Computed values

compound	space group	system	theory	calculated minimum direct energy gap [eV]
Pb₂GaSbO₆	P4/mmm, tetragonal	+2% biaxial strain parallel to (100)	GGA-PBEsol	0.729
ordered W₀.₅Mo₀.₅SeTe	P3m1, trigonal	+1% biaxial strain parallel to (0001)	HSE06@PBE	1.608